1. α-quartz SiO$_{2}$ (#154), substitutional B impurity at the Si site complexed with a substitutional Ge impurity at the Si site (BSi–GeSi), charge 0, spin 1/2, about C1 symmetry, nucleus: O with 1 Ge at 1.77 Å, with the most spin: PBEsol on HSE06 geometries ¹⁷O isotropic hyperfine coupling constant -18.6 MHz, axial component of the ¹⁷O hyperfine tensor, (A∥ − A$_{iso}$)/2 -120 MHz, ¹⁷O NQCC -12.3 MHz, atomic spin population (Voronoi partitioning) 0.839 electrons
2. quartz-type GeO$_{2}$, substitutional N impurity at the O site (NO), charge 0, spin 1/2, about C1 symmetry, nucleus: O with 2 Ge at 1.74 to 1.75 Å, 2.89 Å from the atom with the most spin: r2SCAN on HSE06 geometries (remark: in a test radical the isotropic part was over 25% off the all-electron value) ¹⁷O isotropic hyperfine coupling constant -6.76 MHz, axial component of the ¹⁷O hyperfine tensor, (A∥ − A$_{iso}$)/2 -4.77 MHz
3. monoclinic HfO$_{2}$ (#14), substitutional Mn impurity at the Hf site (MnHf), charge +2, spin 5/2, about C1 symmetry, nucleus: O with 1 Mn at 2.01 Å and 3 Hf at 2.21 to 2.58 Å, 2.01 Å from the atom with the most spin: r2SCAN on HSE06 geometries (remark: in a test radical the isotropic part was over 25% off the all-electron value) ¹⁷O isotropic hyperfine coupling constant -4.68 MHz, axial component of the ¹⁷O hyperfine tensor, (A∥ − A$_{iso}$)/2 -3.55 MHz
4. ordered Hf$_{0.5}$Zr$_{0.5}$O$_{2}$ (#7), H interstitial (H$_{\mathrm{i}}$), polar orthorhombic phase, Hf and Zr in alternate (001) planes, charge 0, spin 1/2, about C1 symmetry, nucleus: O with 1 H at 1.01 Å, 2 Hf at 2.14 to 2.31 Å and 1 Zr at 2.27 Å, 3.39 Å from the atom with the most spin: r2SCAN on HSE06 geometries (remark: this charge is never the stable one; in a test radical the isotropic part was over 25% off the all-electron value) ¹⁷O isotropic hyperfine coupling constant -88.1 MHz, axial component of the ¹⁷O hyperfine tensor, (A∥ − A$_{iso}$)/2 -10.8 MHz
5. corundum (Al$_{2}$O$_{3}$), native O interstitial complexed with a native O interstitial (O$_{\mathrm{i}}$–O$_{\mathrm{i}}$), charge -1, spin 1/2, about C1 symmetry, nucleus: O with 3 Al at 1.80 to 1.86 Å, 2.19 Å from the atom with the most spin: r2SCAN on HSE06 geometries (remark: this charge is never the stable one; in a test radical the isotropic part was over 25% off the all-electron value) ¹⁷O isotropic hyperfine coupling constant -17.8 MHz, axial component of the ¹⁷O hyperfine tensor, (A∥ − A$_{iso}$)/2 -11.5 MHz
6. zircon-type HfSiO$_{4}$, vacant Hf site (VHf), charge +2, spin 1, about C2 symmetry, nucleus: O with 1 Si at 1.63 Å and 2 Hf at 2.12 to 2.33 Å, 2.65 Å from the atom with the most spin, mean of 2 alike: DD-PBE0 on HSE06 geometries (remark: the state is in doubt) ¹⁷O isotropic hyperfine coupling constant -4.69 MHz, axial component of the ¹⁷O hyperfine tensor, (A∥ − A$_{iso}$)/2 -3.91 MHz, ¹⁷O NQCC 2.84 MHz, atomic spin population (Voronoi partitioning) 0.043 electrons
7. InGaZnO$_{4}$ (#10), Ga on the Zn site complexed with a vacant Zn site (GaZn–VZn), Ga and Zn ordered in rows, charge 0, spin 1/2, about Cs symmetry, nucleus: O with 3 In at 2.22 Å, with the most spin: hybrid DFT (HSE06) (remark: this charge is never the stable one) ¹⁷O isotropic hyperfine coupling constant -48.8 MHz, axial component of the ¹⁷O hyperfine tensor, (A∥ − A$_{iso}$)/2 -125 MHz, ¹⁷O NQCC -14.0 MHz, η$_{Q}$ 0.02, atomic spin population (Voronoi partitioning) 0.851 electrons, l = 0 projected spin population in the atom's PAW sphere 0.013 electrons
8. zincite (ZnO), substitutional Cu impurity at the Zn site complexed with a vacant O site (CuZn–VO), charge +2, spin 1/2, about Cs symmetry, nucleus: O with 4 Zn at 1.97 to 1.98 Å, 5.07 Å from the atom with the most spin: DD-PBE0 on HSE06 geometries ¹⁷O isotropic hyperfine coupling constant -1.45 MHz, axial component of the ¹⁷O hyperfine tensor, (A∥ − A$_{iso}$)/2 -0.78 MHz, ¹⁷O NQCC -0.58 MHz, atomic spin population (Voronoi partitioning) 0.004 electrons